AFQMC on cohesion (with the RPA's size correction) gives ZnGaAsS in R3m an auxiliary-field QMC cohesive energy E_coh of 3.26 eV atom⁻¹ and a proportion of the cohesion energy arising from correlation effects of 43 %.